Computed values

* Mg4Pb3S6Se (space group R3m): r2SCAN hole mass (harmonic mean over directions) 2.048 m_e
* Ba₂SrP₂O₈ (space group R3̄m, No. 166): PBEsol hole mass (harmonic mean over directions) 2.119 m_e
* C6H2Br2N2O (space group P212121), at 1 GPa: r²SCAN+D3(BJ) (remark: doubtful: two programs disagree under rVV10) hole mass (harmonic mean over directions) 5.369 m_e
* SnH₃BCl₅NSi (space group P2₁/m, No. 11): r²SCAN+rVV10 hole mass (harmonic mean over directions) 3.176 m_e
* TiSiC₂ (space group P6₃mc, No. 186), +1.5% axial strain along [112̄0] at fixed cross-section: r2SCAN (remark: doubtful) hole mass (harmonic mean over directions) 1.512 m_e
* MnS (space group P42/mnm), at 5 GPa: r2SCAN hole mass (harmonic mean over directions) 1.369 m_e, largest spin moment on one atom 3.865 μB [experiment: MnS (α, Fm-3m) at ambient pressure: ordered moment 5 μB (for Mn, low temperature, neutron diffraction)]
* Mg₂AsN₃ (space group Cmce, No. 64): PBEsol hole mass (harmonic mean over directions) 0.958 m_e
* Cs₂PtF₆ (space group P3̄m1, No. 164): SCAN (remark: doubtful) hole mass (harmonic mean over directions) 7.248 m_e
* SrSiF6 (space group R-3), on the lattice of SrGeF6: LDA (remark: doubtful: it relaxed to a cell whose proportions differ from the given one's by over 8%) hole mass (harmonic mean over directions) 5.347 m_e
* CsB₃S₅ (space group P1, No. 1), -3% uniaxial strain parallel to [100]: PBEsol (remark: doubtful) hole mass (harmonic mean over directions) 1.852 m_e
* Ba₂BO₃Br (space group P321, No. 150): PBEsol (remark: doubtful) hole mass (harmonic mean over directions) 4.863 m_e
* GaBN2 (space group P-6m2), at 2 GPa: rev-vdW-DF2 (remark: doubtful) hole mass (harmonic mean over directions) 0.518 m_e
* AgAlS2 (space group Pna21), +1.5% uniaxial strain along [001]: PBEsol (remark: doubtful) hole mass (harmonic mean over directions) 0.735 m_e
* CdCN₂ (space group R3̄m, No. 166), biaxially strained by -2.4% in the (0001) plane, cell otherwise fixed: HSE06 (remark: doubtful) hole mass (harmonic mean over directions) 0.784 m_e
* TiSiO₄ (space group Pmmm, No. 47): mBJ hole mass (harmonic mean over directions) 2.266 m_e
* BaSeBr (space group Immm): PBEsol (remark: doubtful) hole mass (harmonic mean over directions) 1.873 m_e
* chalcopyrite CuAlTe₂, -1.6% uniaxial strain parallel to [100]: PBEsol hole mass (harmonic mean over directions) 0.238 m_e, energy relative to the unstrained cell 0.990 meV/atom, uniaxial stress, positive in tension -0.703 GPa
* CdZn5Se2Te4 (space group P3m1): r2SCAN hole mass (harmonic mean over directions) 0.343 m_e
* InAl₃P₃Sb (space group Pmm2, No. 25): PBEsol (remark: doubtful) hole mass (harmonic mean over directions) 0.252 m_e
* Cs₂CuAuCl₂Br₄ (space group I4/mmm, No. 139), -3% uniaxial strain parallel to [100]: r2SCAN (remark: doubtful) hole mass (harmonic mean over directions) 0.315 m_e
* C₂H₉N₄O₄P (space group Cc, No. 9), under 3 GPa pressure: r²SCAN+D3(BJ) (remark: doubtful) hole mass (harmonic mean over directions) 4.163 m_e
* MgHg₂Zn₃Se₆ (space group Cm, No. 8): PBEsol (remark: doubtful: the gap is so narrow that the bands may be inverted) hole mass (harmonic mean over directions) 0.122 m_e
* HgCd₃S₄ (space group R3m, No. 160): PBEsol hole mass (harmonic mean over directions) 0.173 m_e, shear modulus (Hill average) 17.10 GPa, Young's modulus (Hill average) 46.93 GPa, elastic constant C11 90.48 GPa, elastic constant C12 49.95 GPa
* CHCl3 (space group P63), at 3 GPa: r²SCAN+D3(BJ) (remark: doubtful) hole mass (harmonic mean over directions) 2.943 m_e
* CH4N2Se (space group P-421m), +3% biaxial strain in the (001) plane: HSE06+D3 (remark: doubtful) hole mass (harmonic mean over directions) 2.437 m_e
* TiSnPtS₆ (space group R3, No. 146), +1% isotropic strain within the (0001) plane: rev-vdW-DF2 hole mass (harmonic mean over directions) 0.946 m_e, energy relative to the unstrained cell 1.541 meV/atom, mean in-plane stress, positive in tension 1.275 GPa
* Mg2AsBiO6 (space group R3), on the lattice of Mg2ScBiO6: mBJ hole mass (harmonic mean over directions) 2.894 m_e
* CoPtF₆ (space group P3̄1c, No. 163): r2SCAN (remark: doubtful) hole mass (harmonic mean over directions) 6.115 m_e
* HfH₂Se₂ (space group C2/m, No. 12): r²SCAN+D3(BJ) (remark: doubtful) hole mass (harmonic mean over directions) 0.295 m_e
* BaSiCl₆ (space group Fm3̄m, No. 225): PBEsol (remark: doubtful) hole mass (harmonic mean over directions) 2.870 m_e
* α′-Ga₂S₃ (space group Cc, No. 9): PBEsol (remark: doubtful) hole mass (harmonic mean over directions) 0.659 m_e
* C12H4Cl4S4 (space group P21/c): LDA (remark: doubtful) hole mass (harmonic mean over directions) 5.771 m_e